DFT-r2SCAN predicts that a H interstitial (H_i) in tetragonal Ti12Co14Al33 in P4/mmm has an Eb of one added H atom of 1.15 eV, an excess volume of the cell with one added H atom over the pristine cell of -0.7 Å^3 and a change in total magnetization of the cell upon insertion of one H atom of -1.65 μ_B.
DFT-r2SCAN gives monoclinic Ni34PdPt4AuSnGe38B in Cm a V/N of 14 A^3/atom.
DFT-r2SCAN gives NiIn3 in P42/mnm a bulk modulus of 70 GPa.
DFT-r2SCAN gives perovskite bismuth indate in Pna2_1 a modulus of rigidity of 48 GPa and a modulus of elasticity in tension of 126 GPa.
r²SCAN+rVV10 gives monoclinic NpTe3 in P2_1/m a mass per unit volume of 7.63 g/cm³, an energy relative to competing phases of 133 meV/atom and a cohesive energy (E_coh) of 3.93 eV atom⁻¹.
DFT-r2SCAN gives the (110) surface plane of cubic Ti15W17 in Fm-3m a γ_surf of 2.6 J/m^2.
r²SCAN+rVV10 gives triclinic GeNb7S16 in P-1 (remark: the magnetic order is undecided) a largest atom-resolved magnetic moment of 0.21 μ_B and a magnetisation μ0M of 0.00 T.
DFT-r2SCAN gives the (110) surface plane of tetragonal Na14Li in I4/m a γ_surf of 0.2 J/m^2.
r²SCAN+rVV10 predicts that monoclinic Ac6Sb5F3 in P2/c has a total magnetic moment per atom of 0.0 Bohr magnetons per atom.
DFT-r2SCAN gives the (201) surface plane of monoclinic CaY3CuAu3Si4 in C2/m a γ_surf of 1.2 J/m^2.
DFT-r2SCAN gives the (112) surface of RhPO4 in Cmcm a WF of 7.1 eV.
DFT-r2SCAN predicts that Be27TeS26 in F-43m has a V/N of 15 A^3/atom.